## FeNi6Ga (P4/mmm), neutral Ga vacancy, 32-atom cell
r²SCAN results
density of states within about 0.4 eV of the Fermi level: 0.616 states/eV per atom
spin polarisation near the Fermi level: -48.34 %
net spin moment of the cell: 26.21 μB
largest spin moment on one atom: 3.220 μB

## Ga2In2La3(010) (C2/m), 10.4 Å film
BEEF-vdW results
work function: 3.26 eV

## HfBa2S2Se2 (I4/mmm)
sX-LDA results
calculated smallest direct gap: 0.991 eV

## CrPt3 (I4/mmm), neutral Cr vacancy, 32-atom cell
HSE results
density of states within about 0.4 eV of the Fermi level: 0.734 states/eV per atom
spin polarisation near the Fermi level: 2.22 %
net spin moment of the cell: 3.583 μB
largest spin moment on one atom: 3.424 μB